Relaxed structures from a DFT study of In at the coincidence interface of Mo(110) with Ti-terminated TiN(111)

They can include metastable forms and reference structures, such as a clean host or a free molecule. Learned potentials proposed many of the starting structures, and made any amorphous part.

A periodic cell (InMo83N39Ti52), relaxed in r2SCAN with the first 40 atoms held:
175
Lattice="7.2762 2.5725 0 -1.819 12.8626 0 1.4082 1.3979 23.1221" pbc="T T T"
N 3.259 3.461 18.85
N 6.189 3.461 18.849
N 0.016 13.747 18.849
N 1.681 6.017 18.855
N 4.643 6.024 18.851
N 7.595 6.029 18.851
N 3.031 8.578 18.867
N 5.992 8.583 18.862
N 7.358 11.148 18.868
N 1.496 11.155 18.86
N 4.421 11.15 18.865
N 2.935 13.741 18.851
N 5.852 13.734 18.855
Ti 1.846 2.611 20.042
Ti 4.768 2.605 20.049
Ti 3.209 5.189 20.025
Ti 6.176 5.189 20.032
Ti 1.546 7.737 20.031
Ti 4.521 7.745 20.024
Ti 7.502 7.755 20.022
Ti 2.92 10.304 20.05
Ti 5.861 10.306 20.041
Ti -0.001 10.304 20.053
Ti 1.472 12.885 20.053
Ti 4.369 12.88 20.054
Ti 5.852 15.462 20.052
Mo 3.229 3.897 22.427
Mo 5.931 3.897 22.409
Mo 2.426 6.517 22.389
Mo 5.132 6.501 22.402
Mo 7.82 6.482 22.423
Mo 1.534 9.121 22.399
Mo 4.26 9.118 22.399
Mo 6.982 9.105 22.392
Mo 0.562 11.66 22.371
Mo 3.323 11.675 22.378
Mo 6.073 11.687 22.39
Mo -0.437 14.193 22.389
Mo 2.311 14.204 22.375
Mo 5.072 14.217 22.37
Mo 0.962 1.248 1.49
Mo 0.066 3.828 1.524
Mo 2.785 3.826 1.511
Mo 5.511 3.822 1.504
Mo 1.905 6.4 1.506
Mo 4.625 6.4 1.516
Mo 0.987 8.98 1.468
Mo 3.723 8.977 1.48
Mo 6.454 8.974 1.489
Mo 0.06 11.547 1.467
Mo 2.796 11.55 1.461
Mo 5.529 11.553 1.467
Mo 1.873 14.111 1.483
Mo 4.604 14.115 1.471
Mo 1.897 2.542 3.721
Mo 4.619 2.545 3.711
Mo 0.984 5.116 3.717
Mo 3.715 5.116 3.723
Mo 6.445 5.114 3.722
Mo 0.079 7.689 3.705
Mo 2.802 7.688 3.704
Mo 5.529 7.694 3.717
Mo -0.831 10.263 3.696
Mo 1.899 10.262 3.701
Mo 4.627 10.263 3.7
Mo 0.981 12.837 3.697
Mo 3.712 12.836 3.699
Mo 5.527 15.405 3.711
Mo 2.81 3.835 5.95
Mo 4.632 6.408 5.946
Mo 0.998 8.979 5.924
Mo 3.723 8.982 5.93
Mo 6.46 8.978 5.936
Mo 0.089 11.559 5.928
Mo 2.809 11.56 5.928
Mo 5.542 11.556 5.916
Mo 4.63 14.132 5.934
Mo 0.997 1.263 5.952
Mo 0.083 3.836 5.951
Mo 5.538 3.836 5.953
Mo 1.9 6.413 5.953
Mo 1.914 14.119 5.956
Mo 2.811 7.687 8.142
Mo 4.625 10.245 8.103
Mo -0.777 10.315 8.096
Mo 1.922 10.267 8.139
Mo 1.915 2.552 8.185
Mo 4.636 2.559 8.173
Mo 0.997 5.113 8.167
Mo 3.721 5.114 8.183
Mo 6.455 5.119 8.185
Mo 0.063 7.706 8.166
Mo 5.533 7.684 8.161
Mo 3.771 12.842 8.173
Mo 1.012 12.856 8.17
Mo 5.561 15.437 8.168
Mo 1.052 1.282 10.407
Mo 2.8 3.82 10.405
Mo 5.553 3.847 10.407
Mo 1.878 6.371 10.38
Mo 4.579 6.371 10.385
Mo 7.33 6.369 10.395
Mo 6.46 8.879 10.382
Mo 1.12 8.986 10.369
Mo 3.729 8.99 10.399
Mo 0.151 11.582 10.368
Mo 2.794 11.599 10.35
In 5.597 11.599 10.443
Mo 1.971 14.151 10.398
Mo 4.68 14.239 10.357
Ti 1.809 2.599 12.729
Ti 4.699 2.603 12.731
Ti 0.341 5.168 12.741
Ti 3.27 5.179 12.732
Ti 6.185 5.176 12.732
Ti 1.417 12.886 12.743
Ti 4.317 12.9 12.74
Ti 5.785 15.456 12.726
Ti 1.683 7.739 12.755
Ti 4.655 7.741 12.755
Ti 0.044 10.307 12.767
Ti 2.985 10.287 12.779
Ti 5.984 10.254 12.807
N 3.252 1.74 13.936
N 1.772 4.328 13.922
N 4.695 4.322 13.925
N 7.614 4.314 13.928
N 0.211 6.893 13.925
N 3.167 6.9 13.92
N 6.115 6.9 13.918
N 1.56 9.456 13.944
N 4.517 9.459 13.936
N 0.006 12.021 13.935
N 2.934 12.023 13.937
N 5.874 12.028 13.898
N 4.352 14.599 13.931
Ti 3.219 3.463 15.131
Ti 6.146 3.457 15.129
Ti 1.691 6.044 15.134
Ti 4.635 6.038 15.134
Ti 7.567 6.035 15.131
Ti 0.122 8.607 15.138
Ti 3.081 8.608 15.144
Ti 6.026 8.605 15.147
Ti 1.509 11.172 15.139
Ti 4.457 11.177 15.134
Ti -0.026 13.742 15.13
Ti 2.904 13.742 15.13
Ti 5.84 13.729 15.119
N 1.79 2.597 16.387
N 4.717 2.598 16.39
N 3.193 5.169 16.384
N 6.134 5.168 16.385
N 1.622 7.739 16.394
N 4.574 7.738 16.393
N 7.527 7.739 16.387
N 0.059 10.311 16.398
N 3.004 10.312 16.401
N 5.948 10.311 16.398
N 1.473 12.885 16.397
N 4.403 12.883 16.398
N 5.823 15.457 16.392
Ti 1.748 4.31 17.65
Ti 3.12 6.871 17.645
Ti 6.073 6.878 17.645
Ti 7.445 9.44 17.647
Ti 4.693 4.313 17.654
Ti 7.63 4.316 17.657
Ti 1.558 9.436 17.65
Ti 4.499 9.438 17.652
Ti 0.045 12.02 17.654
Ti 2.972 12.016 17.654
Ti 5.901 12.013 17.652
Ti 1.468 14.603 17.657
Ti 4.397 14.598 17.653

A periodic cell (InMo83N39Ti52), relaxed in r2SCAN with the first 40 atoms held:
175
Lattice="7.2762 2.5725 0 -1.819 12.8626 0 1.4082 1.3979 23.1221" pbc="T T T"
N 3.259 3.461 18.85
N 6.189 3.461 18.849
N 0.016 13.747 18.849
N 1.681 6.017 18.855
N 4.643 6.024 18.851
N 7.595 6.029 18.851
N 3.031 8.578 18.867
N 5.992 8.583 18.862
N 7.358 11.148 18.868
N 1.496 11.155 18.86
N 4.421 11.15 18.865
N 2.935 13.741 18.851
N 5.852 13.734 18.855
Ti 1.846 2.611 20.042
Ti 4.768 2.605 20.049
Ti 3.209 5.189 20.025
Ti 6.176 5.189 20.032
Ti 1.546 7.737 20.031
Ti 4.521 7.745 20.024
Ti 7.502 7.755 20.022
Ti 2.92 10.304 20.05
Ti 5.861 10.306 20.041
Ti -0.001 10.304 20.053
Ti 1.472 12.885 20.053
Ti 4.369 12.88 20.054
Ti 5.852 15.462 20.052
Mo 3.229 3.897 22.427
Mo 5.931 3.897 22.409
Mo 2.426 6.517 22.389
Mo 5.132 6.501 22.402
Mo 7.82 6.482 22.423
Mo 1.534 9.121 22.399
Mo 4.26 9.118 22.399
Mo 6.982 9.105 22.392
Mo 0.562 11.66 22.371
Mo 3.323 11.675 22.378
Mo 6.073 11.687 22.39
Mo -0.437 14.193 22.389
Mo 2.311 14.204 22.375
Mo 5.072 14.217 22.37
Mo 0.942 1.243 1.492
Mo 0.047 3.822 1.52
Mo 2.766 3.817 1.518
Mo 5.49 3.821 1.496
Mo 1.886 6.393 1.506
Mo 4.606 6.393 1.52
Mo 0.97 8.974 1.474
Mo 3.706 8.967 1.476
Mo 6.435 8.966 1.492
Mo 0.042 11.54 1.467
Mo 2.779 11.542 1.462
Mo 5.512 11.541 1.459
Mo 1.855 14.104 1.483
Mo 4.586 14.109 1.476
Mo 1.854 2.535 3.716
Mo 4.59 2.537 3.711
Mo 0.949 5.105 3.724
Mo 3.681 5.105 3.727
Mo 6.415 5.099 3.732
Mo 0.045 7.68 3.707
Mo 2.77 7.68 3.712
Mo 5.498 7.679 3.715
Mo -0.868 10.248 3.693
Mo 1.872 10.247 3.69
Mo 4.589 10.256 3.708
Mo 0.949 12.824 3.686
Mo 3.686 12.821 3.689
Mo 5.488 15.399 3.705
Mo 0.942 8.955 5.926
Mo 3.682 8.956 5.928
Mo 6.401 8.961 5.946
Mo 0.014 11.505 5.875
Mo 2.754 11.542 5.944
Mo 5.491 11.527 5.92
Mo 1.885 14.145 5.88
Mo 4.585 14.11 5.928
Mo 0.956 1.244 5.972
Mo 0.022 3.824 5.951
Mo 2.763 3.831 5.955
Mo 5.49 3.83 5.953
Mo 1.851 6.39 5.952
Mo 4.579 6.394 5.956
Mo 1.877 10.184 8.132
Mo 4.576 10.249 8.14
Mo -0.856 10.264 8.146
Mo 3.755 12.813 8.146
Mo 4.563 2.522 8.191
Mo 1.813 2.609 8.191
Mo 0.919 5.108 8.188
Mo 3.666 5.101 8.195
Mo 6.377 5.101 8.202
Mo 0 7.679 8.155
Mo 2.734 7.669 8.165
Mo 5.464 7.676 8.182
In 0.952 12.843 8.174
Mo 5.418 15.41 8.187
Mo 2.74 11.57 10.328
Mo 1.004 1.256 10.397
Mo 2.738 3.819 10.42
Mo 5.505 3.839 10.429
Mo 1.77 6.349 10.387
Mo 4.508 6.36 10.396
Mo 7.253 6.374 10.417
Mo 0.858 8.941 10.407
Mo 3.588 8.928 10.4
Mo 6.315 8.925 10.389
Mo 0.013 11.508 10.42
Mo 5.43 11.519 10.405
Mo 4.643 14.145 10.389
Mo 1.952 14.165 10.449
Ti 1.806 2.597 12.734
Ti 4.71 2.598 12.744
Ti 0.354 5.175 12.739
Ti 3.28 5.176 12.733
Ti 6.19 5.171 12.731
Ti 4.689 7.747 12.747
Ti 3.049 10.301 12.742
Ti 1.433 12.881 12.747
Ti 4.378 12.865 12.748
Ti 5.788 15.448 12.737
Ti 1.728 7.742 12.759
Ti 0.071 10.281 12.788
Ti 6.029 10.305 12.77
N 3.261 1.737 13.937
N 1.783 4.324 13.925
N 4.701 4.324 13.933
N 7.621 4.312 13.933
N 0.244 6.9 13.921
N 3.193 6.904 13.918
N 6.13 6.903 13.921
N 1.6 9.461 13.932
N 4.555 9.468 13.922
N 0.019 12.019 13.936
N 2.958 12.024 13.928
N 5.905 12.026 13.94
N 4.368 14.591 13.936
Ti 3.228 3.46 15.135
Ti 6.156 3.457 15.131
Ti 1.71 6.041 15.136
Ti 4.646 6.042 15.135
Ti 7.576 6.037 15.133
Ti 0.149 8.604 15.148
Ti 3.098 8.614 15.138
Ti 6.047 8.615 15.141
Ti 1.527 11.17 15.138
Ti 4.473 11.173 15.14
Ti -0.012 13.74 15.131
Ti 2.921 13.741 15.13
Ti 5.857 13.741 15.138
N 1.796 2.598 16.389
N 4.724 2.596 16.392
N 3.203 5.169 16.386
N 6.14 5.169 16.386
N 1.639 7.74 16.394
N 4.587 7.741 16.389
N 7.536 7.74 16.386
N 0.074 10.312 16.403
N 3.016 10.312 16.399
N 5.962 10.312 16.398
N 1.482 12.884 16.398
N 4.412 12.883 16.4
N 5.83 15.458 16.396
Ti 3.125 6.874 17.644
Ti 6.077 6.879 17.645
Ti 4.505 9.437 17.647
Ti 7.451 9.441 17.646
Ti 1.75 4.312 17.65
Ti 4.695 4.313 17.653
Ti 7.634 4.313 17.655
Ti 1.566 9.437 17.65
Ti 0.05 12.02 17.655
Ti 2.976 12.016 17.652
Ti 5.907 12.012 17.651
Ti 1.472 14.602 17.657
Ti 4.399 14.597 17.656

A periodic cell (InMo83N39Ti52), relaxed in r2SCAN with the first 40 atoms held:
175
Lattice="7.2762 2.5725 0 -1.819 12.8626 0 1.4082 1.3979 23.1221" pbc="T T T"
N 3.259 3.461 18.85
N 6.189 3.461 18.849
N 0.016 13.747 18.849
N 1.681 6.017 18.855
N 4.643 6.024 18.851
N 7.595 6.029 18.851
N 3.031 8.578 18.867
N 5.992 8.583 18.862
N 7.358 11.148 18.868
N 1.496 11.155 18.86
N 4.421 11.15 18.865
N 2.935 13.741 18.851
N 5.852 13.734 18.855
Ti 1.846 2.611 20.042
Ti 4.768 2.605 20.049
Ti 3.209 5.189 20.025
Ti 6.176 5.189 20.032
Ti 1.546 7.737 20.031
Ti 4.521 7.745 20.024
Ti 7.502 7.755 20.022
Ti 2.92 10.304 20.05
Ti 5.861 10.306 20.041
Ti -0.001 10.304 20.053
Ti 1.472 12.885 20.053
Ti 4.369 12.88 20.054
Ti 5.852 15.462 20.052
Mo 3.229 3.897 22.427
Mo 5.931 3.897 22.409
Mo 2.426 6.517 22.389
Mo 5.132 6.501 22.402
Mo 7.82 6.482 22.423
Mo 1.534 9.121 22.399
Mo 4.26 9.118 22.399
Mo 6.982 9.105 22.392
Mo 0.562 11.66 22.371
Mo 3.323 11.675 22.378
Mo 6.073 11.687 22.39
Mo -0.437 14.193 22.389
Mo 2.311 14.204 22.375
Mo 5.072 14.217 22.37
Mo 0.951 1.246 1.492
Mo 0.052 3.825 1.523
Mo 2.771 3.825 1.511
Mo 5.496 3.82 1.504
Mo 1.89 6.4 1.51
Mo 4.61 6.399 1.515
Mo 0.976 8.978 1.469
Mo 3.711 8.976 1.48
Mo 6.443 8.971 1.488
Mo 0.048 11.545 1.466
Mo 2.781 11.551 1.461
Mo 5.516 11.552 1.468
Mo 1.862 14.11 1.483
Mo 4.594 14.113 1.468
Mo 1.872 2.539 3.722
Mo 4.599 2.545 3.707
Mo 0.961 5.117 3.718
Mo 3.694 5.115 3.723
Mo 6.422 5.117 3.718
Mo 0.05 7.693 3.708
Mo 2.778 7.69 3.708
Mo 5.506 7.691 3.717
Mo -0.855 10.261 3.696
Mo 1.876 10.26 3.696
Mo 4.604 10.258 3.693
Mo 0.959 12.833 3.703
Mo 3.69 12.833 3.702
Mo 5.504 15.406 3.708
Mo 0.956 1.268 5.942
Mo 0.044 3.834 5.95
Mo 1.87 6.407 5.943
Mo 4.594 6.406 5.942
Mo 0.965 8.979 5.928
Mo 3.683 8.986 5.946
Mo 6.418 8.979 5.938
Mo 2.784 11.548 5.923
Mo 0.054 11.554 5.923
Mo 5.503 11.554 5.927
Mo 1.875 14.129 5.938
Mo 4.598 14.127 5.935
Mo 2.776 3.835 5.952
Mo 5.512 3.826 5.965
Mo 0.037 7.686 8.141
Mo 2.765 7.687 8.149
Mo -0.869 10.243 8.11
Mo 4.593 10.255 8.13
Mo 1.002 12.889 8.103
Mo 1.87 2.563 8.177
Mo 4.602 2.565 8.179
Mo 0.943 5.118 8.176
Mo 3.676 5.12 8.181
Mo 6.402 5.127 8.175
Mo 5.485 7.691 8.167
Mo 1.852 10.28 8.171
Mo 3.701 12.841 8.157
Mo 5.537 15.411 8.189
Mo 0.947 1.355 10.381
Mo 2.76 3.825 10.403
Mo 5.496 3.837 10.406
Mo 1.803 6.354 10.383
Mo 4.529 6.371 10.387
Mo 7.267 6.393 10.393
Mo 0.957 8.894 10.391
Mo 6.347 8.942 10.386
Mo 3.654 8.959 10.394
In 0.113 11.614 10.443
Mo 2.909 11.577 10.355
Mo 5.53 11.587 10.373
Mo 1.909 14.13 10.396
Mo 4.59 14.182 10.365
Ti 1.805 2.593 12.722
Ti 4.704 2.599 12.73
Ti 0.35 5.174 12.736
Ti 3.275 5.173 12.729
Ti 6.18 5.175 12.726
Ti 4.681 7.743 12.746
Ti 5.772 15.461 12.72
Ti 1.719 7.732 12.762
Ti 0.067 10.242 12.809
Ti 3.036 10.293 12.768
Ti 6.012 10.295 12.761
Ti 1.461 12.887 12.776
Ti 4.371 12.865 12.755
N 3.266 1.734 13.934
N 1.779 4.321 13.919
N 4.699 4.318 13.927
N 7.617 4.311 13.923
N 0.232 6.894 13.92
N 3.187 6.898 13.918
N 6.127 6.898 13.916
N 1.588 9.45 13.942
N 4.544 9.462 13.929
N 0.012 12.016 13.903
N 2.961 12.02 13.947
N 5.901 12.018 13.944
N 4.364 14.593 13.933
Ti 3.224 3.454 15.129
Ti 6.154 3.456 15.126
Ti 1.706 6.035 15.136
Ti 4.643 6.038 15.133
Ti 7.575 6.033 15.13
Ti 3.092 8.606 15.144
Ti 6.04 8.609 15.139
Ti 1.521 11.169 15.139
Ti 4.471 11.171 15.141
Ti -0.015 13.731 15.119
Ti 2.923 13.741 15.138
Ti 5.865 13.745 15.128
Ti 0.142 8.593 15.151
N 1.794 2.595 16.386
N 4.723 2.596 16.39
N 3.201 5.165 16.383
N 6.139 5.168 16.384
N 1.635 7.735 16.396
N 4.584 7.737 16.389
N 7.533 7.736 16.386
N 0.07 10.309 16.402
N 3.013 10.309 16.401
N 5.959 10.308 16.4
N 1.479 12.884 16.396
N 4.413 12.883 16.4
N 5.829 15.457 16.393
Ti 3.125 6.871 17.645
Ti 6.077 6.877 17.645
Ti 4.505 9.435 17.649
Ti 7.45 9.438 17.646
Ti 1.749 4.311 17.651
Ti 4.693 4.312 17.651
Ti 7.634 4.313 17.653
Ti 1.563 9.436 17.652
Ti 0.049 12.021 17.655
Ti 2.974 12.014 17.654
Ti 5.904 12.013 17.654
Ti 1.47 14.601 17.656
Ti 4.399 14.598 17.655

A slab (InMo83N39Ti52, net moment 8.1 μB), relaxed in r2SCAN with the first 40 atoms held:
175
Lattice="7.2762 2.5725 0 -1.819 12.8626 0 0 0 33.65" pbc="T T F"
N 1.835 0.884 12.577
N 0.319 3.456 12.578
N 3.259 3.461 12.578
N 6.189 3.461 12.577
N 1.681 6.017 12.583
N 4.643 6.024 12.578
N 0.082 8.575 12.595
N 3.031 8.578 12.595
N 5.992 8.583 12.59
N -1.424 11.161 12.583
N 1.496 11.155 12.588
N 4.421 11.15 12.592
N 2.935 13.741 12.579
Ti 1.846 2.611 13.77
Ti 4.768 2.605 13.777
Ti 0.226 5.182 13.75
Ti 3.209 5.189 13.752
Ti 6.176 5.189 13.76
Ti 1.546 7.737 13.759
Ti 4.521 7.745 13.751
Ti -0.001 10.304 13.781
Ti 2.92 10.304 13.777
Ti 5.861 10.306 13.769
Ti -1.424 12.889 13.78
Ti 1.472 12.885 13.781
Ti 4.369 12.88 13.781
Mo 1.382 1.33 16.116
Mo 5.931 3.897 16.137
Mo -0.294 6.532 16.12
Mo 2.426 6.517 16.117
Mo 5.132 6.501 16.129
Mo -1.203 9.114 16.118
Mo 1.534 9.121 16.127
Mo 4.26 9.118 16.127
Mo 0.562 11.66 16.099
Mo 3.323 11.675 16.106
Mo 2.311 14.204 16.103
Mo 5.072 14.217 16.098
Mo 0.544 3.909 16.151
Mo 3.229 3.897 16.155
Ti 1.795 2.604 6.5
Ti 4.732 2.603 6.5
Ti 0.252 5.179 6.499
Ti 3.192 5.178 6.499
Ti 6.132 5.177 6.5
Ti 1.647 7.751 6.5
Ti 4.588 7.751 6.499
Ti 0.105 10.322 6.502
Ti 3.043 10.323 6.502
Ti 5.982 10.323 6.501
Ti -1.427 12.893 6.501
Ti 1.509 12.893 6.502
Ti 4.445 12.894 6.502
N 0.342 1.745 7.635
N 3.278 1.745 7.637
N 1.742 4.319 7.634
N 4.68 4.319 7.634
N 0.195 6.888 7.636
N 3.137 6.89 7.635
N 6.078 6.891 7.634
N 1.591 9.459 7.639
N 4.531 9.46 7.637
N 0.055 12.033 7.64
N 2.991 12.032 7.64
N 5.929 12.031 7.64
N 4.395 14.606 7.638
Ti 1.824 0.884 8.855
Ti 0.289 3.459 8.851
Ti 3.228 3.459 8.852
Ti 6.165 3.458 8.854
Ti 1.683 6.029 8.852
Ti 4.625 6.031 8.851
Ti 0.136 8.598 8.857
Ti 3.076 8.599 8.855
Ti 6.017 8.601 8.854
Ti -1.401 11.171 8.857
Ti 1.536 11.17 8.857
Ti 4.473 11.169 8.858
Ti 2.94 13.745 8.856
N 1.789 2.6 10.114
N 4.723 2.6 10.116
N 0.241 5.168 10.114
N 3.186 5.169 10.113
N 6.127 5.171 10.113
N 1.625 7.738 10.118
N 4.571 7.739 10.115
N 0.079 10.311 10.122
N 3.017 10.31 10.122
N 5.958 10.31 10.121
N -1.441 12.889 10.117
N 1.49 12.887 10.119
N 4.422 12.885 10.121
Ti 0.354 1.742 11.386
Ti 3.289 1.742 11.386
Ti 1.744 4.31 11.38
Ti 4.69 4.313 11.383
Ti 0.168 6.869 11.377
Ti 3.118 6.873 11.375
Ti 6.07 6.878 11.376
Ti 1.562 9.44 11.38
Ti 4.5 9.439 11.379
Ti 0.05 12.024 11.383
Ti 2.976 12.02 11.382
Ti 5.905 12.016 11.382
Ti 4.4 14.601 11.384
Mo 2.363 2.641 18.337
Mo 5.092 2.644 18.334
Mo 0.581 7.794 18.341
Mo -0.346 10.372 18.321
Mo 2.391 10.372 18.323
Mo 5.125 10.37 18.334
Mo -1.271 12.935 18.319
Mo 1.461 12.938 18.319
Mo 4.194 12.945 18.312
Mo -0.366 2.647 18.354
Mo 1.463 5.225 18.373
Mo 4.183 5.223 18.363
Mo 3.304 7.796 18.361
Mo 6.021 7.799 18.367
Mo -1.255 9.086 20.549
Mo 0.563 11.653 20.547
Mo 1.463 1.36 20.558
Mo 0.559 3.93 20.564
Mo 3.283 3.936 20.572
Mo 6.01 3.931 20.559
Mo -0.352 6.513 20.578
Mo 2.379 6.513 20.579
Mo 5.109 6.508 20.576
Mo 1.47 9.085 20.564
Mo 4.196 9.084 20.573
Mo 3.296 11.65 20.556
Mo 2.374 14.223 20.551
Mo 5.105 14.223 20.551
Mo -0.345 2.659 22.804
Mo 2.384 2.653 22.792
Mo 5.109 2.651 22.787
Mo 1.476 5.232 22.811
Mo 4.205 5.226 22.801
Mo 0.554 7.798 22.799
Mo 3.288 7.797 22.796
Mo 6.023 7.795 22.802
Mo -0.355 10.359 22.793
Mo 2.37 10.366 22.792
Mo 5.099 10.361 22.806
Mo -1.259 12.938 22.779
Mo 1.468 12.937 22.784
Mo 4.193 12.936 22.785
Mo 1.476 1.362 25.021
Mo 0.576 3.938 25.028
Mo 3.304 3.934 25.037
Mo 6.036 3.932 25.017
Mo -0.351 6.511 25.043
Mo 2.374 6.502 25.031
Mo -1.276 9.081 25.022
Mo 4.2 9.091 25.029
Mo 0.543 11.658 25.012
Mo 3.274 11.657 25.032
Mo 2.38 14.225 25.026
Mo 5.103 14.226 25.018
Mo 5.095 6.524 25.058
Mo 1.48 9.069 25.053
Mo 2.383 2.668 27.149
Mo 4.283 5.156 27.14
Mo 0.456 7.833 27.14
Mo 6.119 7.759 27.142
Mo 2.293 10.436 27.138
Mo 4.197 12.92 27.147
Mo 5.118 2.628 27.164
Mo -0.308 2.651 27.161
Mo 1.512 5.276 27.187
Mo 5.063 10.317 27.186
Mo -0.389 10.368 27.16
Mo -1.257 12.939 27.152
Mo 1.463 12.961 27.163
In 3.287 7.796 27.752

A slab (InMo84N39Ti52, net moment 7 μB), relaxed in r2SCAN with the first 40 atoms held:
176
Lattice="7.2762 2.5725 0 -1.819 12.8626 0 0 0 33.65" pbc="T T F"
N 1.835 0.884 12.577
N 0.319 3.456 12.578
N 3.259 3.461 12.578
N 6.189 3.461 12.577
N 1.681 6.017 12.583
N 4.643 6.024 12.578
N 0.082 8.575 12.595
N 3.031 8.578 12.595
N 5.992 8.583 12.59
N -1.424 11.161 12.583
N 1.496 11.155 12.588
N 4.421 11.15 12.592
N 2.935 13.741 12.579
Ti 1.846 2.611 13.77
Ti 4.768 2.605 13.777
Ti 0.226 5.182 13.75
Ti 3.209 5.189 13.752
Ti 6.176 5.189 13.76
Ti 1.546 7.737 13.759
Ti 4.521 7.745 13.751
Ti -0.001 10.304 13.781
Ti 2.92 10.304 13.777
Ti 5.861 10.306 13.769
Ti -1.424 12.889 13.78
Ti 1.472 12.885 13.781
Ti 4.369 12.88 13.781
Mo 1.382 1.33 16.116
Mo 5.931 3.897 16.137
Mo -0.294 6.532 16.12
Mo 2.426 6.517 16.117
Mo 5.132 6.501 16.129
Mo -1.203 9.114 16.118
Mo 1.534 9.121 16.127
Mo 4.26 9.118 16.127
Mo 0.562 11.66 16.099
Mo 3.323 11.675 16.106
Mo 2.311 14.204 16.103
Mo 5.072 14.217 16.098
Mo 0.544 3.909 16.151
Mo 3.229 3.897 16.155
In 1.61 11.206 4.21
Ti 1.796 2.604 6.497
Ti 4.728 2.605 6.493
Ti 0.256 5.176 6.494
Ti 3.191 5.179 6.497
Ti 6.13 5.179 6.493
Ti 1.649 7.771 6.49
Ti 4.588 7.75 6.497
Ti 0.107 10.327 6.51
Ti 3.041 10.325 6.521
Ti 5.979 10.323 6.494
Ti -1.406 12.881 6.488
Ti 1.51 12.893 6.519
Ti 4.426 12.88 6.488
N 0.341 1.741 7.626
N 3.279 1.752 7.639
N 1.742 4.317 7.633
N 4.68 4.318 7.63
N 0.198 6.89 7.627
N 3.134 6.891 7.629
N 6.078 6.891 7.631
N 4.537 9.456 7.64
N 5.922 12.031 7.635
N 4.398 14.605 7.624
N 1.589 9.457 7.65
N 0.053 12.033 7.653
N 2.993 12.034 7.658
Ti 0.288 3.458 8.848
Ti 6.167 3.458 8.847
Ti 1.683 6.032 8.848
Ti 4.625 6.031 8.849
Ti 1.824 0.889 8.859
Ti 3.23 3.459 8.851
Ti 0.133 8.596 8.857
Ti 3.079 8.596 8.86
Ti 6.018 8.6 8.851
Ti -1.406 11.168 8.855
Ti 1.533 11.168 8.868
Ti 4.478 11.167 8.862
Ti 2.94 13.751 8.859
N 1.788 2.601 10.114
N 4.724 2.602 10.115
N 0.243 5.167 10.111
N 3.186 5.171 10.111
N 6.128 5.17 10.11
N 1.624 7.738 10.116
N 4.573 7.738 10.115
N 0.076 10.309 10.125
N 3.018 10.308 10.126
N 5.958 10.308 10.122
N -1.441 12.888 10.114
N 1.49 12.891 10.123
N 4.42 12.885 10.121
Ti 0.354 1.742 11.385
Ti 3.289 1.743 11.388
Ti 1.744 4.31 11.378
Ti 4.691 4.313 11.382
Ti 0.169 6.869 11.376
Ti 3.117 6.873 11.374
Ti 6.071 6.878 11.375
Ti 1.562 9.44 11.381
Ti 4.5 9.438 11.38
Ti 0.05 12.024 11.383
Ti 2.977 12.02 11.382
Ti 5.905 12.016 11.382
Ti 4.4 14.601 11.384
Mo 2.362 2.641 18.341
Mo 5.093 2.641 18.331
Mo 0.578 7.797 18.343
Mo -0.346 10.374 18.319
Mo 2.39 10.373 18.323
Mo 5.124 10.371 18.331
Mo -1.272 12.935 18.322
Mo 1.461 12.94 18.317
Mo 4.195 12.944 18.316
Mo -0.367 2.645 18.351
Mo 1.465 5.224 18.371
Mo 4.184 5.221 18.363
Mo 3.304 7.796 18.357
Mo 6.023 7.797 18.369
Mo 1.462 1.359 20.56
Mo 0.561 3.931 20.572
Mo 3.287 3.93 20.569
Mo 6.012 3.93 20.565
Mo -0.352 6.513 20.569
Mo 2.378 6.51 20.572
Mo 5.108 6.507 20.573
Mo -1.256 9.083 20.556
Mo 1.471 9.085 20.56
Mo 4.197 9.086 20.565
Mo 0.56 11.652 20.552
Mo 3.291 11.654 20.553
Mo 2.373 14.223 20.556
Mo 5.105 14.224 20.553
Mo -0.35 2.649 22.802
Mo 2.379 2.648 22.799
Mo 5.108 2.648 22.796
Mo 1.469 5.223 22.801
Mo 4.198 5.222 22.802
Mo 0.559 7.796 22.798
Mo 3.288 7.796 22.799
Mo 6.017 7.796 22.8
Mo -0.351 10.367 22.791
Mo 2.377 10.368 22.793
Mo 5.106 10.368 22.796
Mo -1.259 12.938 22.794
Mo 1.468 12.938 22.792
Mo 4.196 12.939 22.791
Mo 1.47 1.361 25.035
Mo 0.56 3.934 25.041
Mo 3.289 3.933 25.039
Mo 6.018 3.933 25.037
Mo -0.352 6.51 25.04
Mo 2.377 6.509 25.041
Mo 5.107 6.508 25.041
Mo -1.262 9.083 25.035
Mo 1.466 9.083 25.036
Mo 4.195 9.083 25.038
Mo 0.559 11.654 25.032
Mo 3.287 11.655 25.033
Mo 2.379 14.224 25.034
Mo 5.107 14.225 25.033
Mo -0.346 2.649 27.163
Mo 2.382 2.649 27.163
Mo 5.11 2.648 27.162
Mo 1.47 5.223 27.163
Mo 4.2 5.223 27.163
Mo 0.556 7.796 27.162
Mo 3.286 7.795 27.163
Mo 6.016 7.795 27.163
Mo -0.353 10.367 27.161
Mo 2.375 10.368 27.161
Mo 5.103 10.368 27.162
Mo -1.258 12.939 27.161
Mo 1.469 12.939 27.161
Mo 4.196 12.939 27.161
